Relaxed structures from a DFT study of these cases:
- interstitial O in CuAl2 (I4/mcm)
- interstitial O next to a vacancy of Cu in CuAl2 (I4/mcm)
- interstitial O next to a vacancy of Al in CuAl2 (I4/mcm)

They can include metastable forms and reference structures, such as a clean host or a free molecule. Learned potentials proposed many of the starting structures, and made any amorphous part.

A periodic cell (Al128Cu64O), relaxed in r2SCAN:
193
Lattice="-12.0028 0 -9.6007 0 12.0028 -9.6007 12.0028 0 -9.6007" pbc="T T T"
Al -2.131 11.133 -26.363
Cu -0.004 11.981 -25.218
Al 0.953 8.049 -24.002
Al -0.953 9.955 -24.002
Al -3.962 11.043 -24.006
Al 2.059 11.061 -23.986
Cu 0 6.004 -22.811
Cu -2.998 9.002 -22.811
Cu 2.998 9.002 -22.811
Cu 0 12 -22.811
Cu 6.001 12 -22.802
Al 0.952 3.963 -21.605
Al 2.041 6.961 -21.607
Al -0.957 8.045 -21.614
Al 5.04 8.05 -21.605
Al -5.04 9.954 -21.605
Al 0.957 9.959 -21.614
Al -8.041 11.043 -21.598
Al -2.041 11.043 -21.607
Al 3.957 11.044 -21.606
Cu -0.002 6.006 -20.406
Cu -2.996 9 -20.406
Cu 2.996 9.004 -20.406
Cu 0.002 11.998 -20.406
Cu 5.996 12.001 -20.404
Al 0.958 2.074 -19.211
Al -0.96 3.972 -19.204
Al -3.953 5.049 -19.204
Al 2.037 5.051 -19.206
Al -2.04 6.962 -19.203
Al 3.951 6.965 -19.206
Al -5.03 8.042 -19.204
Al 0.953 8.049 -19.21
Al 6.928 8.044 -19.211
Al -6.928 9.96 -19.211
Al -0.953 9.955 -19.21
Al 5.03 9.962 -19.204
Al -3.951 11.039 -19.206
Al 2.04 11.042 -19.203
Al -9.872 11.133 -19.24
Al 8.029 11.058 -19.198
Cu 0 0.079 -18.001
Cu -3.001 3.017 -18.002
Cu 3.001 3.017 -18.001
Cu -5.985 6.001 -18.002
Cu 0 6.013 -18.001
Cu 5.985 6.001 -18.001
Cu -8.923 9.002 -18.001
Cu -2.989 9.002 -18.001
Cu 2.989 9.002 -18.001
Cu 8.923 9.002 -18.001
Cu 0 11.991 -18.001
Al -10.911 10.093 -16.866
Al 2.056 0.973 -16.805
Al 5.051 2.05 -16.796
Al -0.958 2.074 -16.792
Al -5.046 3.956 -16.802
Al 0.96 3.972 -16.798
Al 6.952 3.951 -16.796
Al 3.953 5.049 -16.799
Al -2.037 5.051 -16.797
Al -9.872 6.871 -16.763
Al 8.029 6.946 -16.805
Al -3.951 6.965 -16.797
Al 2.04 6.962 -16.8
Al -6.928 8.044 -16.792
Al -0.953 8.049 -16.793
Al 5.03 8.042 -16.798
Al -5.03 9.962 -16.798
Al 0.953 9.955 -16.793
Al 6.928 9.96 -16.792
Al -2.04 11.042 -16.8
Al 3.951 11.039 -16.797
Al -8.029 11.058 -16.805
Cu -3.001 3.015 -15.596
Cu 2.999 3.006 -15.599
Cu -5.987 6.001 -15.596
Cu 0.002 6.006 -15.597
Cu 5.996 6.003 -15.599
Cu -9.024 8.998 -15.617
Cu -2.996 9.004 -15.597
Cu 2.996 9 -15.597
Cu 9.024 9.006 -15.617
Cu -5.996 12.001 -15.599
Cu -0.002 11.998 -15.597
Al -2.041 0.961 -14.405
Al 3.969 0.968 -14.401
Al -5.047 2.047 -14.399
Al 0.953 2.042 -14.406
Al 6.956 2.046 -14.397
Al -6.956 3.955 -14.399
Al -0.952 3.963 -14.398
Al 5.047 3.955 -14.397
Al -9.962 5.04 -14.405
Al 2.042 5.045 -14.397
Al 8.034 5.033 -14.401
Al -3.952 5.05 -14.395
Al 9.943 6.943 -14.385
Al -8.041 6.961 -14.405
Al -2.041 6.961 -14.396
Al 3.957 6.96 -14.397
Al 0.957 8.045 -14.388
Al 6.96 8.049 -14.406
Al -5.04 8.05 -14.398
Al -6.96 9.955 -14.406
Al -0.957 9.959 -14.388
Al 5.04 9.954 -14.398
Al -3.957 11.044 -14.397
Al 2.041 11.043 -14.396
Cu -6.001 0 -13.201
Cu -9.002 3.001 -13.201
Cu -3 3.001 -13.201
Cu 2.998 3.001 -13.201
Cu 9.005 3.001 -13.201
Cu -6.001 6.002 -13.201
Cu 0 6.004 -13.191
Cu 6.001 6.005 -13.201
Cu -2.998 9.002 -13.191
Cu 2.998 9.002 -13.191
Cu 0 12 -13.191
Al -9.962 0.961 -11.997
Al -3.952 0.951 -12.007
Al 2.042 0.956 -12.005
Al 8.034 0.968 -12.001
Al -6.956 2.047 -12.003
Al -0.952 2.039 -12.004
Al 5.047 2.046 -12.005
Al -5.047 3.955 -12.003
Al 0.953 3.96 -11.996
Al 6.956 3.955 -12.005
Al -2.041 5.04 -11.997
Al 3.969 5.033 -12.001
Al 9.96 5.045 -12.005
Al -8.051 5.05 -12.007
Al 2.059 6.943 -12.017
Al -3.962 6.961 -11.997
Al 8.046 6.96 -12.005
Al -0.953 8.049 -12.001
Al 5.042 8.049 -11.996
Al -5.042 9.955 -11.996
Al 0.953 9.955 -12.001
Al -2.059 11.061 -12.017
Cu -5.987 0 -10.806
Cu -9.002 3.015 -10.806
Cu -3.001 2.987 -10.806
Cu 2.999 2.995 -10.803
Cu 9.004 3.006 -10.803
Cu -6.015 6.001 -10.806
Cu -0.004 6.023 -10.785
Cu 6.007 6.003 -10.803
Cu -2.979 8.998 -10.785
Cu 2.979 9.006 -10.785
Cu 0.004 11.981 -10.785
Al -7.998 1.004 -9.601
Al -2.037 0.951 -9.605
Al 3.953 0.953 -9.603
Al 9.947 0.973 -9.597
Al -5.046 2.045 -9.6
Al 0.96 2.03 -9.604
Al 6.952 2.05 -9.606
Al -0.958 3.927 -9.61
Al -6.957 3.956 -9.6
Al 5.051 3.951 -9.606
Al -4.004 4.998 -9.601
Al 2.056 5.028 -9.597
Al -2.131 6.871 -9.639
Al 3.974 6.946 -9.597
Al 1.091 7.911 -9.536
Al -1.091 10.093 -9.536
Cu -5.985 0 -8.4
Cu 5.985 0 -8.401
Cu -3.001 2.985 -8.4
Cu 3.001 2.985 -8.401
Cu 0 5.922 -8.401
O 0 9.002 -8.401
Al -1.091 7.911 -7.265
Al -3.953 0.953 -7.198
Al 2.037 0.951 -7.196
Al 7.998 1.004 -7.2
Al -0.96 2.03 -7.198
Al 5.046 2.045 -7.202
Al 0.958 3.927 -7.191
Al -2.056 5.028 -7.204
Al 4.004 4.998 -7.2
Cu 5.987 0 -5.995
Cu -2.999 2.995 -5.998
Cu 3.001 2.987 -5.995
Cu 0.004 6.023 -6.016
Al -2.042 0.956 -4.796
Al 3.952 0.951 -4.795
Al 0.952 2.039 -4.797
Al -0.953 3.96 -4.805
Al -0.953 2.042 -2.395

A periodic cell (Al128Cu63O), relaxed in r2SCAN:
192
Lattice="-12.0028 0 -9.6007 0 12.0028 -9.6007 12.0028 0 -9.6007" pbc="T T T"
Cu -0.003 12.001 -25.227
Al 0.952 8.036 -23.997
Al -0.948 9.96 -24.009
Al -3.941 11.046 -24.009
Al 2.035 11.042 -24.011
Cu -0.001 5.961 -22.787
Cu -2.993 9.005 -22.803
Cu 2.997 9.003 -22.805
Cu -5.969 11.996 -22.811
Cu 0.002 12.001 -22.81
Cu 5.987 12.001 -22.807
Al 2.049 6.962 -21.601
Al -0.953 8.045 -21.6
Al -5.041 9.95 -21.601
Al 0.952 9.96 -21.605
Al -2.034 11.044 -21.604
Al 3.949 11.044 -21.604
Al 1.057 4.016 -21.546
O 0 2.845 -20.402
Cu 0 6.015 -20.402
Cu -2.998 9.008 -20.399
Cu 2.998 9.008 -20.404
Cu -5.984 11.999 -20.401
Cu 5.984 11.999 -20.402
Al 1.138 1.821 -19.282
Al -1.057 4.016 -19.257
Al -3.974 5.055 -19.202
Al 2.117 5.098 -19.182
Al -2.049 6.962 -19.202
Al 3.992 6.987 -19.204
Al 0.953 8.045 -19.203
Al 6.963 8.047 -19.2
Al -5.053 8.051 -19.197
Al 5.041 9.95 -19.203
Al -6.958 9.956 -19.195
Al -0.952 9.96 -19.198
Al -3.949 11.044 -19.199
Al 2.034 11.044 -19.199
Al 7.972 10.978 -19.188
Al -10.011 11.053 -19.233
Cu -0.024 0.023 -18.1
Cu -2.995 3 -18.008
Cu 2.983 2.995 -18.016
Cu -6.009 6 -17.999
Cu 0.001 5.961 -18.016
Cu 6.013 5.998 -17.997
Cu -9.006 9.005 -18
Cu -2.997 9.003 -17.998
Cu 2.993 9.005 -18
Cu 9.004 8.983 -17.992
Cu -5.987 12.001 -17.996
Cu -0.002 12.001 -17.993
Cu 5.969 11.996 -17.992
Al 2.038 0.939 -16.793
Al -0.951 2.029 -16.825
Al 0.95 3.938 -16.801
Al -5.048 3.952 -16.8
Al 3.959 5.035 -16.809
Al -2.063 5.056 -16.786
Al 8.053 6.949 -16.796
Al -9.957 6.956 -16.798
Al -3.97 6.971 -16.799
Al 2.036 6.955 -16.806
Al -0.952 8.036 -16.807
Al 5.039 8.04 -16.802
Al -6.959 8.05 -16.8
Al 6.95 9.945 -16.791
Al -11.055 9.983 -16.833
Al -5.041 9.954 -16.792
Al 0.948 9.96 -16.794
Al -8.048 11.047 -16.813
Al -2.035 11.042 -16.793
Al 3.941 11.046 -16.795
Al 9.974 11.037 -16.817
Cu -2.996 2.995 -15.609
Cu 2.999 2.997 -15.61
Cu -6.001 6.001 -15.601
Cu -0.002 5.996 -15.61
Cu 6.001 6 -15.601
Cu -9.01 9.004 -15.605
Cu -2.993 9.004 -15.597
Cu 2.997 8.997 -15.603
Cu 9.006 8.997 -15.599
Cu 0.003 12.001 -15.576
Cu 6.001 11.999 -15.601
Al -2.035 0.957 -14.41
Al 3.949 0.954 -14.408
Al -5.034 2.045 -14.405
Al 0.954 2.037 -14.418
Al 6.954 2.049 -14.4
Al -6.955 3.952 -14.402
Al -0.955 3.954 -14.414
Al 5.033 3.955 -14.404
Al -3.958 5.038 -14.405
Al 2.038 5.038 -14.409
Al 8.044 5.035 -14.394
Al -9.94 5.056 -14.416
Al 3.95 6.949 -14.406
Al -8.032 6.971 -14.403
Al -2.046 6.956 -14.405
Al 9.967 6.955 -14.397
Al 6.963 8.04 -14.4
Al -5.043 8.05 -14.403
Al 0.941 8.05 -14.401
Al 5.053 9.945 -14.411
Al -6.961 9.954 -14.411
Al -0.948 9.983 -14.369
Al -3.955 11.047 -14.389
Al 2.029 11.037 -14.385
Cu -9.008 3 -13.194
Cu -2.993 3.002 -13.203
Cu 2.991 2.998 -13.204
Cu 9.019 2.995 -13.186
Cu -5.994 6 -13.204
Cu -0.003 5.996 -13.207
Cu 5.99 5.998 -13.205
Cu -2.997 9.005 -13.202
Cu 2.998 8.983 -13.21
Al 8.026 0.936 -12
Al -3.944 0.961 -12.003
Al 2.037 0.959 -12.002
Al -6.927 2.031 -12.011
Al -0.95 2.044 -12.009
Al 5.026 2.038 -12.006
Al -5.032 3.959 -12.002
Al 0.95 3.96 -12.006
Al 6.926 3.954 -12.009
Al -2.039 5.046 -12.003
Al 3.945 5.045 -12.005
Al -8.029 5.055 -12.001
Al 9.885 5.098 -12.02
Al -3.949 6.965 -12.004
Al 2.031 6.968 -12.001
Al 8.011 6.987 -11.998
Al 5.04 8.047 -12.002
Al -6.95 8.051 -12.005
Al -0.951 8.053 -12.01
Al -5.044 9.956 -12.007
Al 0.948 9.991 -11.993
Al 4.031 10.978 -12.015
Al -1.992 11.053 -11.969
Al 10.865 1.821 -11.921
Cu 0 0.005 -10.801
Cu -8.921 2.992 -10.807
Cu -2.987 3.004 -10.8
Cu 2.987 3.004 -10.801
Cu 8.921 2.992 -10.795
Cu -5.982 6.004 -10.801
Cu 0 6.011 -10.801
Cu 5.982 6.004 -10.8
Cu -2.985 9.01 -10.8
Cu 2.985 9.01 -10.801
Al -8.026 0.936 -9.602
Al -2.037 0.959 -9.599
Al 3.944 0.961 -9.599
Al -5.026 2.038 -9.596
Al 0.95 2.044 -9.593
Al 6.927 2.031 -9.59
Al -6.926 3.954 -9.593
Al -0.95 3.96 -9.595
Al 5.032 3.959 -9.6
Al -3.945 5.045 -9.597
Al 2.039 5.046 -9.599
Al -2.031 6.968 -9.601
Al 3.949 6.965 -9.598
Al 0.951 8.053 -9.592
Al -0.948 9.991 -9.608
Al 9.835 0.849 -9.526
Cu -2.991 2.998 -8.397
Cu 2.993 3.002 -8.398
Cu 0.003 5.996 -8.395
Al 8.042 0.947 -7.207
Al -3.949 0.954 -7.194
Al 2.035 0.957 -7.191
Al -6.954 2.049 -7.201
Al -0.954 2.037 -7.184
Al 5.034 2.045 -7.197
Al -5.033 3.955 -7.198
Al 0.955 3.954 -7.188
Al -2.038 5.038 -7.193
Al 3.958 5.038 -7.196
Al -0.941 8.05 -7.2
Cu -6.001 0 -6
Cu -2.999 2.997 -5.992
Cu 2.996 2.995 -5.993
Cu 0.002 5.996 -5.992
Al -2.038 0.939 -4.808
Al 3.961 0.947 -4.794
Al 0.951 2.029 -4.776
Al -0.95 3.938 -4.8
Cu 0.024 0.023 -3.501
Al 2.168 0.849 -2.475

A periodic cell (Al127Cu64O), relaxed in r2SCAN:
192
Lattice="-12.0028 0 -9.6007 0 12.0028 -9.6007 12.0028 0 -9.6007" pbc="T T T"
Cu 0.017 11.982 -27.633
Al 0.957 9.959 -26.396
Al -2.043 11.052 -26.391
Al 0.963 8.048 -24.011
Al -0.954 9.965 -24.011
Al -3.957 11.046 -24.002
Al 2.04 11.042 -24.005
Cu 0.004 6.013 -22.8
Cu -2.989 9.006 -22.8
Cu 3.002 8.999 -22.808
Cu -6.013 11.992 -22.804
Al 0.96 3.976 -21.601
Al -2.035 5.05 -21.598
Al -3.952 6.967 -21.598
Al 2.045 6.961 -21.601
Al -0.948 8.054 -21.603
Al -5.026 9.962 -21.601
Al 0.96 9.962 -21.61
Al 6.944 9.965 -21.612
Al -2.041 11.048 -21.601
Al 3.953 11.04 -21.608
Cu 0.001 6.018 -20.394
Cu -2.985 9.003 -20.394
Cu 2.996 9.002 -20.403
Cu -6.003 11.992 -20.405
Cu 0 11.998 -20.403
Al -9.91 11.094 -19.253
Al 0.947 2.076 -19.191
Al -0.964 3.982 -19.187
Al -3.952 5.05 -19.191
Al 2.039 5.051 -19.196
Al -2.037 6.965 -19.186
Al 3.955 6.964 -19.2
Al -5.02 8.038 -19.187
Al 6.934 8.045 -19.193
Al 0.962 8.054 -19.191
Al -6.926 9.95 -19.191
Al -0.948 9.964 -19.191
Al 5.035 9.964 -19.2
Al -3.951 11.041 -19.196
Al 2.043 11.045 -19.208
Al 8.035 11.054 -19.208
Cu -3 3.012 -17.991
Cu 2.999 3.014 -18.001
Cu -5.99 6.002 -17.991
Cu 0.002 6.019 -17.987
Cu 5.991 5.998 -18.002
Cu -9.022 9.02 -18.032
Cu -2.983 9.004 -17.987
Cu 3.004 9.007 -17.997
Cu 9.03 8.999 -18.016
Cu -5.988 12.001 -18.001
Al -3.96 0.961 -16.8
Al 2.042 0.958 -16.818
Al -0.951 2.042 -16.807
Al -5.046 3.956 -16.79
Al 0.95 3.967 -16.797
Al -8.041 5.042 -16.8
Al -2.038 5.054 -16.786
Al 3.952 5.053 -16.798
Al -9.953 6.959 -16.79
Al -3.948 6.964 -16.786
Al 2.046 6.968 -16.791
Al 8.047 6.964 -16.809
Al 5.049 8.049 -16.805
Al -6.96 8.051 -16.807
Al -0.937 8.065 -16.77
Al 11.052 8.051 -16.788
Al -5.035 9.952 -16.797
Al 0.979 9.981 -16.797
Al 6.967 9.956 -16.805
Al -8.044 11.044 -16.818
Al -2.034 11.048 -16.791
Al 3.953 11.047 -16.794
Cu 0.004 0.003 -15.616
Cu -2.996 3.004 -15.595
Cu 3 2.998 -15.608
Cu -5.998 6.006 -15.595
Cu 0.007 6.014 -15.582
Cu 6.011 6 -15.607
Cu -8.999 9.006 -15.616
Cu -2.988 9.009 -15.582
Cu 3.011 9.009 -15.591
Cu 9.007 9.006 -15.605
Cu 5.998 12 -15.6
Al 3.949 0.949 -14.413
Al -2.042 0.957 -14.405
Al -5.05 2.042 -14.404
Al 0.951 2.044 -14.408
Al 6.954 2.046 -14.409
Al -6.96 3.952 -14.404
Al -0.951 3.971 -14.389
Al 5.047 3.953 -14.409
Al -9.958 5.046 -14.401
Al -3.965 5.037 -14.392
Al 2.041 5.043 -14.393
Al 8.055 5.055 -14.41
Al 3.978 6.949 -14.41
Al -8.045 6.96 -14.405
Al -2.049 6.953 -14.396
Al 9.967 6.966 -14.403
Al 6.977 8.04 -14.404
Al -5.031 8.051 -14.389
Al 0.975 8.068 -14.395
Al 5.058 9.944 -14.409
Al -6.959 9.953 -14.408
Al -0.934 9.978 -14.395
Al -3.959 11.043 -14.393
Al 1.986 10.989 -14.291
Cu -0.003 0.002 -13.207
Cu 5.986 -0.001 -13.21
Cu -9.013 2.989 -13.204
Cu -3.002 2.995 -13.201
Cu 3 2.985 -13.21
Cu 8.99 3.024 -13.207
Cu -6.007 6 -13.201
Cu 6.025 5.989 -13.207
Cu 0.003 6.051 -13.174
Cu -2.951 9.005 -13.174
Cu 3.038 8.964 -13.195
Al -3.964 0.949 -12.004
Al 2.038 0.952 -12.007
Al 8.001 0.998 -12.003
Al -6.971 2.031 -12.009
Al -0.956 2.039 -12.005
Al 5.044 2.043 -12.003
Al 11.028 2.095 -12.015
Al -5.059 3.944 -12.006
Al 0.963 3.943 -12.011
Al 6.955 3.954 -11.997
Al -8.053 5.038 -12.004
Al -2.052 5.04 -11.994
Al 3.999 5 -12.003
Al -3.962 6.95 -11.994
Al 2.132 6.898 -12.037
Al -6.963 8.046 -12.005
Al 5.095 8.027 -12.015
Al 3.946 11.015 -12.004
Al -2.104 11.134 -12.037
Al -0.903 8.1 -11.946
Cu 5.987 0.001 -10.802
Cu -9.012 2.999 -10.804
Cu -3.005 2.985 -10.804
Cu 3.001 2.986 -10.802
Cu 8.994 3.02 -10.795
Cu -0.005 5.934 -10.802
Cu -6.017 5.997 -10.804
Cu 6.021 5.994 -10.795
Cu -3.068 8.997 -10.802
Cu 3.104 8.969 -10.815
O -0.01 8.993 -10.616
Al 1.101 7.935 -9.659
Al -1.067 10.103 -9.659
Al -8.015 0.988 -9.596
Al -2.038 0.954 -9.599
Al 3.957 0.956 -9.597
Al 9.939 0.98 -9.597
Al -5.051 2.041 -9.606
Al 0.962 2.034 -9.599
Al 6.953 2.049 -9.592
Al -0.957 3.933 -9.592
Al -6.961 3.951 -9.606
Al 5.05 3.953 -9.592
Al -4.001 5.001 -9.605
Al 2.052 5.034 -9.608
Al -2.118 6.884 -9.581
Al 3.981 6.939 -9.597
Cu 0.005 0.003 -8.396
Cu 5.999 -0.001 -8.399
Cu -3.004 2.99 -8.402
Cu 3 2.998 -8.399
Cu -0.003 6.029 -8.415
Al -3.949 0.952 -7.197
Al 2.045 0.953 -7.194
Al -6.952 2.05 -7.206
Al -0.953 2.048 -7.204
Al 5.048 2.047 -7.193
Al -5.049 3.953 -7.203
Al 0.954 3.966 -7.205
Al -2.038 5.047 -7.208
Cu -6.004 -0.001 -6.007
Cu 0.007 0.01 -5.99
Cu -3.002 3.01 -6.006
Cu 2.998 2.998 -6
Cu 0.004 6.006 -6.004
Al 3.929 0.928 -4.806
Al -2.053 0.977 -4.809
Al 0.942 2.057 -4.808
Al -0.962 3.976 -4.803
Cu -0.038 0.037 -3.594
Al 2.013 0.945 -2.403
Cu -0.033 0.103 -1.214

A periodic cell (Al127Cu64O), relaxed in r2SCAN:
192
Lattice="-12.0028 0 -9.6007 0 12.0028 -9.6007 12.0028 0 -9.6007" pbc="T T T"
Al 0.966 8.053 -24.009
Al -0.949 9.968 -24.009
Al -3.942 11.041 -24.008
Al 2.043 11.045 -24.008
Cu 0.002 6.024 -22.8
Cu -2.978 9.004 -22.8
Cu 3.003 9.008 -22.804
Cu -5.963 11.99 -22.802
Cu 5.984 11.998 -22.805
Al 0.945 3.979 -21.604
Al -2.046 5.052 -21.594
Al -3.95 6.956 -21.594
Al 2.047 6.966 -21.598
Al -0.945 8.057 -21.596
Al 5.044 8.052 -21.599
Al -5.023 9.947 -21.604
Al 0.965 9.967 -21.601
Al 6.963 9.968 -21.597
Al -2.036 11.049 -21.598
Al 3.95 11.045 -21.595
Cu 0.002 6.016 -20.394
Cu -2.986 9.004 -20.394
Cu 3.001 9.002 -20.397
Cu -6.044 11.989 -20.417
Cu 5.991 12.001 -20.398
Al -10.01 10.995 -19.296
Al 0.92 2.065 -19.18
Al -0.977 3.985 -19.193
Al -3.954 5.049 -19.193
Al 2.043 5.038 -19.206
Al -2.042 6.96 -19.183
Al 3.952 6.959 -19.202
Al -5.017 8.025 -19.193
Al 6.952 8.046 -19.196
Al 0.964 8.051 -19.191
Al -6.937 9.922 -19.18
Al -0.951 9.966 -19.191
Al 5.044 9.958 -19.197
Al -3.964 11.045 -19.206
Al 2.041 11.043 -19.196
Al 8.04 11.049 -19.201
Cu 0.001 0.001 -18.021
Cu -3.005 3.003 -17.996
Cu 2.991 2.995 -18.012
Cu -5.999 5.998 -17.996
Cu 0.006 6.015 -17.991
Cu 5.995 5.993 -18.007
Cu -9.001 9.003 -18.021
Cu -2.987 9.008 -17.991
Cu 3.005 9.003 -17.988
Cu 9.009 9.004 -18.006
Cu -6.007 11.993 -18.012
Cu 5.998 12 -17.992
Al 2.038 0.949 -16.824
Al -0.962 2.041 -16.803
Al -5.037 3.965 -16.797
Al 0.95 3.959 -16.803
Al 3.947 5.039 -16.806
Al -2.045 5.051 -16.795
Al -3.951 6.957 -16.795
Al 2.048 6.972 -16.783
Al 8.05 6.955 -16.812
Al -6.961 8.04 -16.803
Al 5.043 8.037 -16.803
Al -0.945 8.057 -16.778
Al -11.03 9.975 -16.81
Al -5.043 9.952 -16.803
Al 0.977 9.979 -16.804
Al 6.965 9.958 -16.799
Al -8.053 11.04 -16.824
Al -2.03 11.05 -16.783
Al 3.952 11.047 -16.808
Al 9.966 11.047 -16.812
Cu 0.001 0.003 -15.611
Cu -3.001 2.995 -15.6
Cu 2.994 2.989 -15.61
Cu -6.007 6.001 -15.6
Cu 0.004 6.006 -15.593
Cu 6.01 5.982 -15.614
Cu -8.999 9.003 -15.611
Cu -2.996 9.006 -15.593
Cu 3.009 9.036 -15.573
Cu 9.022 9.003 -15.609
Cu -6.013 11.996 -15.61
Cu 5.969 11.993 -15.586
Al 3.949 0.949 -14.416
Al -2.038 0.956 -14.403
Al -5.041 2.046 -14.397
Al 0.956 2.04 -14.407
Al 6.948 2.034 -14.41
Al 5.035 3.947 -14.41
Al -6.956 3.961 -14.397
Al -0.954 3.958 -14.4
Al -3.96 5.042 -14.405
Al 2.036 5.026 -14.401
Al 8.049 5.049 -14.406
Al -9.963 5.06 -14.407
Al -2.06 6.942 -14.405
Al 3.981 6.9 -14.429
Al -8.046 6.964 -14.403
Al 9.963 6.962 -14.406
Al -5.044 8.048 -14.4
Al 0.958 8.037 -14.375
Al 7.018 7.992 -14.406
Al 5.135 9.859 -14.441
Al -6.962 9.958 -14.407
Al -0.965 9.96 -14.375
Al -3.976 11.038 -14.401
Al 1.759 10.761 -14.151
Cu 0.006 0.003 -13.203
Cu -9.015 3.039 -13.201
Cu -2.991 3 -13.201
Cu 2.996 2.983 -13.204
Cu 8.972 3.016 -13.203
Cu -6.002 6.011 -13.201
Cu 0 6.007 -13.192
Cu 6.016 5.971 -13.203
Cu 3.073 8.846 -13.205
Cu -2.995 9.002 -13.192
O 2.914 11.916 -13.183
Al 2.043 0.95 -11.994
Al -3.951 0.952 -11.998
Al 8.017 0.967 -11.998
Al -0.95 2.044 -11.998
Al 5.035 2.035 -12.001
Al -6.902 2.1 -11.983
Al 11.009 2.09 -11.999
Al 6.947 3.946 -11.996
Al -5.019 3.983 -12.005
Al 0.966 3.963 -11.996
Al -2.047 5.049 -12
Al 3.968 5.017 -11.998
Al -8.05 5.051 -11.998
Al 2.062 6.926 -11.981
Al -3.953 6.955 -12
Al -0.971 8.031 -11.985
Al 5.09 8.009 -11.999
Al 4.049 10.874 -12.048
Al -2.076 11.064 -11.981
Cu 0 0.001 -10.796
Cu -9.016 2.958 -10.816
Cu -2.996 2.998 -10.801
Cu 2.998 2.99 -10.797
Cu 8.984 3.008 -10.795
Cu -6.004 6.006 -10.801
Cu -0.004 6 -10.795
Cu 6.009 5.983 -10.795
Cu -3.002 8.999 -10.795
Cu 3.02 8.977 -10.823
Al -8.074 0.928 -9.595
Al -2.043 0.951 -9.601
Al 3.955 0.955 -9.586
Al 9.95 0.965 -9.599
Al -5.052 2.031 -9.611
Al 0.955 2.043 -9.596
Al 6.952 2.04 -9.592
Al -6.971 3.95 -9.611
Al -0.956 3.951 -9.595
Al 5.041 3.951 -9.592
Al -3.966 5.036 -9.602
Al 2.047 5.039 -9.6
Al -2.062 6.94 -9.591
Al 3.965 6.949 -9.599
Al 0.963 8.06 -9.616
Al -0.942 9.965 -9.616
Cu 0 0.004 -8.388
Cu -3.009 2.994 -8.406
Cu 2.998 2.997 -8.391
Cu 0.002 6.008 -8.406
Al -3.963 0.947 -7.206
Al 8.041 0.949 -7.195
Al 2.045 0.951 -7.207
Al -6.967 2.035 -7.216
Al -0.965 2.043 -7.202
Al 5.054 2.053 -7.206
Al -5.058 3.944 -7.213
Al 0.956 3.964 -7.198
Al -2.047 5.05 -7.211
Al 3.95 5.04 -7.195
Al 2.045 6.965 -7.211
Al -0.941 8.062 -7.222
Cu 0.034 0.008 -5.972
Cu -3.02 3.01 -6.013
Cu 2.991 2.968 -5.985
Cu 0.001 6.021 -6.008
Al -2.102 0.98 -4.828
Al 0.857 2.134 -4.84
Al -1.01 4.018 -4.805
Al 4.01 1.009 -4.743
Cu -0.156 0.073 -3.604
Al 1.872 1.048 -2.447
Cu -0.025 0.019 -1.223
